We ran PBEsol on r2SCAN geometries on one impact of a neutral 35 eV Ar atom on Si(100)-(2×1) surface with all dimers doubly occupied by F (one per dimer atom) (incident along the normal, aimed at a point 0.1 Å from the highest Si atom, on a line that passes 0.59 Å from F 1.5 Å above the top and 0.10 Å from Si at the top, slab at 0 K, at the moment of the greatest force on the projectile) (remark: not checked against measurements; one trajectory, not a mean) and found that its E_pot relative to the resting slab plus the isolated projectile is 10.94 eV. When one impact of a neutral 15 eV He atom on clean (100)-oriented tungsten surface (incident along the normal, on a line that passes 1.86 Å from W at the top and 1.99 Å from W at the top, slab at 0 K, at the moment of the greatest force on the projectile) is calculated with RPBE on r2SCAN geometries (remark: not checked against measurements; one trajectory, not a mean), the E_pot relative to the resting slab plus the isolated projectile is 14.50 eV.